First-principles data

compound, symmetry, system, functional, remark, result
rutile SnO2, P42/mnm, "Mg on Sn's site, net spin 3 μB at charge +1 and 2 μB at charge 0", r²SCAN, "the same atoms are lower as another defect; the spin is unsure; a lower electronic state was found; one charge would lose its carrier to a band; from an extrapolated curve; such barriers missed their lab check, and real ones can be far lower", "classical electron capture barrier at charge +1 from the configuration coordinate diagram 2.39 eV; Marcus electron-capture barrier, q = +1 2.06 eV; ΔE_b for hole capture, q = 0 (classical, from potential energy curves along the configuration coordinate) 0.29 eV; non-radiative hole-capture barrier by Marcus theory, starting from charge state 0 0.29 eV"
alpha-quartz SiO₂, -, "carbon–potassium complex (C_O–Kᵢ), N↑ − N↓ equivalent to 0 μB at q = +3 and 1 μB at q = +2", HISS, "it has rearranged away from the named sites; the same atoms are lower as another defect; the pair isn't bound at some charges; an unsure charge correction; one vibration describes it poorly; such barriers missed their lab check, and real ones can be far lower", "ΔE_b for hole capture, q = +2 (classical, from potential energy curves along the configuration coordinate) 0.17 eV; non-radiative hole-capture barrier by Marcus theory, starting from charge state +2 0.10 eV"
monoclinic HfO₂, P2₁/c, "nitrogen–tantalum complex (N_O–Ta_Hf), O site, CN = 3 (Hf), d_avg = 2.08 Å, M = 1 μB (q = +3), 0 μB (q = +2), metastable at q = +3", HISS, "one charge is never the lowest (negative U); the pair isn't bound at some charges; the host also self-traps holes; such barriers missed their lab check, and real ones can be far lower", "ΔE_b for hole capture, q = +2 (classical, from potential energy curves along the configuration coordinate) 0.03 eV; non-radiative hole-capture barrier by Marcus theory, starting from charge state +2 0.03 eV"
wurtzite AlN, P63mc, "Ag on Al's site, net spin 2 μB at charge 0 and 1 μB at charge -1", DD-r²SCAN, "from an extrapolated curve; such barriers missed their lab check, and real ones can be far lower", "ΔE_b for hole capture, q = -1 (classical, from potential energy curves along the configuration coordinate) 1.42 eV"
monoclinic Ga₂O₃, -, "hafnium–vacancy complex (Hf_Ga–V_O), Ga site with 6 O at avg. 2.00 Å and O site with 4 Ga at avg. 2.01 Å, spin moment 1 μB for charge +2 and 0 μB for charge +1, metastable state at charges +2 and +1", HISS, "one charge is never the lowest (negative U); the pair isn't bound at some charges; the host also self-traps holes; such barriers missed their lab check, and real ones can be far lower", "ΔE_b for hole capture, q = +1 (classical, from potential energy curves along the configuration coordinate) 0.61 eV; non-radiative hole-capture barrier by Marcus theory, starting from charge state +1 0.49 eV"
MgO, Fm3̄m, "gallium-for-magnesium substitution (Ga_Mg), N↑ − N↓ equivalent to 0 μB at q = +1 and 1 μB at q = 0", r²SCAN, "one charge is never the lowest (negative U); from an extrapolated curve; such barriers missed their lab check, and real ones can be far lower", "classical electron capture barrier at charge +1 from the configuration coordinate diagram 0.13 eV; Marcus electron-capture barrier, q = +1 0.15 eV; non-radiative hole-capture barrier by Marcus theory, starting from charge state 0 2.01 eV"
A-type La₂O₃, -, "iron-for-lanthanum substitution (Fe_La), N↑ − N↓ equivalent to 5 μB at q = 0 and 4 μB at q = -1", HSE, "the carrier changes its orbital on the way; one vibration describes it poorly; the host also self-traps holes; such barriers missed their lab check, and real ones can be far lower", "ΔE_b for hole capture, q = -1 (classical, from potential energy curves along the configuration coordinate) 0.87 eV; non-radiative hole-capture barrier by Marcus theory, starting from charge state -1 0.38 eV"
beta-Si₃N₄, P6₃/m, "vacancy–hydrogen complex (V_Si–Hᵢ), N↑ − N↓ equivalent to 1 μB at q = 0 and 0 μB at q = -1", HSE, "from an extrapolated curve; such barriers missed their lab check, and real ones can be far lower", "ΔE_b for hole capture, q = -1 (classical, from potential energy curves along the configuration coordinate) 0.03 eV; non-radiative hole-capture barrier by Marcus theory, starting from charge state -1 0.02 eV"
ordered Hf₀.₅Zr₀.₅O₂, Pc, "magnesium–vacancy complex (Mg_Hf–V_O), O position, neighbour shell 2 Hf + 1 Zr averaging 2.11 Å, spin moment 0 μB at q = 0, 1 μB at q = -1", HSE, "from an extrapolated curve; such barriers missed their lab check, and real ones can be far lower", classical electron capture barrier at charge 0 from the configuration coordinate diagram 0.00 eV
4H-SiC, P63mc, "Sc on Si's site next to interstitial C, on the quasi-cubic site of Si, net spin 0 μB at charge +3 and 1 μB at charge +2", r²SCAN, "the same atoms are lower as another defect; one charge is never the lowest (negative U); an unsure charge correction; one charge would lose its carrier to a band; such barriers missed their lab check, and real ones can be far lower", "ΔE_b for hole capture, q = +2 (classical, from potential energy curves along the configuration coordinate) 0.16 eV; non-radiative hole-capture barrier by Marcus theory, starting from charge state +2 0.16 eV"
InGaZnO4, P2/m, "N on O's site next to a vacancy of Zn, with its cations ordered, on the O site with 2 Ga + 2 Zn neighbours at a mean 2.03 Å, net spin 0 μB at charge -1 and 1 μB at charge -2, in a metastable form at charge -1", HISS, "one charge is never the lowest (negative U); a lower electronic state was found; such barriers missed their lab check, and real ones can be far lower", "classical electron capture barrier at charge -1 from the configuration coordinate diagram 0.81 eV; Marcus electron-capture barrier, q = -1 1.06 eV; ΔE_b for hole capture, q = -2 (classical, from potential energy curves along the configuration coordinate) 0.01 eV; non-radiative hole-capture barrier by Marcus theory, starting from charge state -2 0.00 eV"
bixbyite In₂O₃, Ia3̄, "tin–vacancy complex (Sn_In–V_In), on In bonded to 6 O at 2.18 Å on average and In bonded to 6 O at 2.19 Å on average, magnetization 1 μB per cell at charge +1 and 0 μB per cell at charge 0", DD-r²SCAN, "one charge is never the lowest (negative U); the host also self-traps holes; from an extrapolated curve; such barriers missed their lab check, and real ones can be far lower", "ΔE_b for hole capture, q = 0 (classical, from potential energy curves along the configuration coordinate) 0.15 eV"
alpha-Al2O3, R-3c, "Re on Al's site, net spin 0 μB at charge +4 and 1 μB at charge +3", HISS, "an unsure charge correction; such barriers missed their lab check, and real ones can be far lower", "ΔE_b for hole capture, q = +3 (classical, from potential energy curves along the configuration coordinate) 0.04 eV; non-radiative hole-capture barrier by Marcus theory, starting from charge state +3 0.04 eV"
rutile TiO₂, P4₂/mnm, "chromium-for-titanium substitution (Cr_Ti), N↑ − N↓ equivalent to 2 μB at q = 0 and 3 μB at q = -1", r²SCAN, "depends on the cell's size; such barriers missed their lab check, and real ones can be far lower", "classical electron capture barrier at charge 0 from the configuration coordinate diagram 0.14 eV; Marcus electron-capture barrier, q = 0 0.18 eV"
diamond cubic Si, -, "aluminum–aluminum complex (Al_Si–Al_Si), N↑ − N↓ equivalent to 1 μB at q = -1 and 0 μB at q = -2", DD-r²SCAN, "the pair isn't bound at some charges; from an extrapolated curve; such barriers missed their lab check, and real ones can be far lower", "ΔE_b for hole capture, q = -2 (classical, from potential energy curves along the configuration coordinate) 2.00 eV"
zinc blende GaP, -, "arsenic-for-gallium substitution (As_Ga), N↑ − N↓ equivalent to 0 μB at q = +2 and 1 μB at q = +1", HSE, "the same atoms are lower as another defect; from an extrapolated curve; such barriers missed their lab check, and real ones can be far lower", classical electron capture barrier at charge +2 from the configuration coordinate diagram 1.93 eV
bixbyite Sc₂O₃, -, "scandium-site vacancy (V_Sc), Sc site with O coordination number 6 and average bond distance 2.12 Å, supercell moment 1 μB for charge 0, 0 μB for charge -1", DD-r²SCAN, "one charge is never the lowest (negative U); such barriers missed their lab check, and real ones can be far lower", "classical electron capture barrier at charge 0 from the configuration coordinate diagram 1.20 eV; Marcus electron-capture barrier, q = 0 1.06 eV; non-radiative hole-capture barrier by Marcus theory, starting from charge state -1 0.12 eV"
monoclinic ZrO₂, P2₁/c, "iron-for-zirconium substitution (Fe_Zr), N↑ − N↓ equivalent to 6 μB at q = +2 and 5 μB at q = +1", HSE, "the host also self-traps holes; such barriers missed their lab check, and real ones can be far lower", "ΔE_b for hole capture, q = +1 (classical, from potential energy curves along the configuration coordinate) 0.11 eV"
BN, F4̄3m, "interstitial nitrogen (Nᵢ), N↑ − N↓ equivalent to 1 μB at q = 0 and 0 μB at q = -1", HISS, "such barriers missed their lab check, and real ones can be far lower", "classical electron capture barrier at charge 0 from the configuration coordinate diagram 1.53 eV; Marcus electron-capture barrier, q = 0 1.72 eV"
zinc blende GaAs, -, "zinc–vacancy complex (Zn_Ga–V_As), N↑ − N↓ equivalent to 1 μB at q = -1 and 0 μB at q = -2", HSE, "one charge is never the lowest (negative U); the carrier moves to other atoms on the way, and a lower barrier may exist; one vibration describes it poorly; from an extrapolated curve; such barriers missed their lab check, and real ones can be far lower", "ΔE_b for hole capture, q = -2 (classical, from potential energy curves along the configuration coordinate) 2.27 eV"
alpha-quartz GeO₂, -, "magnesium-for-germanium substitution (Mg_Ge), N↑ − N↓ equivalent to 1 μB at q = +1 and 0 μB at q = 0", DD-r²SCAN, "it has rearranged away from the named sites; the same atoms are lower as another defect; from an extrapolated curve; such barriers missed their lab check, and real ones can be far lower", "ΔE_b for hole capture, q = 0 (classical, from potential energy curves along the configuration coordinate) 0.45 eV"
zinc blende AlAs, F4̄3m, "germanium-for-aluminum substitution (Ge_Al), N↑ − N↓ equivalent to 0 μB at q = +1 and 1 μB at q = 0", HSE, "from an extrapolated curve; such barriers missed their lab check, and real ones can be far lower", classical electron capture barrier at charge +1 from the configuration coordinate diagram 0.00 eV
wurtzite ZnO, P63mc, "As on O's site, net spin 0 μB at charge +5 and 1 μB at charge +4, in a metastable form at charge +5", HSE, "it has rearranged away from the named sites; one charge is never the lowest (negative U); the same atoms are lower as another defect; an unsure charge correction; one vibration describes it poorly; from an extrapolated curve; such barriers missed their lab check, and real ones can be far lower", "classical electron capture barrier at charge +5 from the configuration coordinate diagram 0.03 eV; Marcus electron-capture barrier, q = +5 0.04 eV; non-radiative hole-capture barrier by Marcus theory, starting from charge state +4 0.10 eV"
wurtzite GaN, P63mc, "Ge on Ga's site next to Mn on Ga's site, net spin 3 μB at charge +2 and 4 μB at charge +1", HSE, "the pair isn't bound at some charges; from an extrapolated curve; such barriers missed their lab check, and real ones can be far lower", classical electron capture barrier at charge +2 from the configuration coordinate diagram 1.45 eV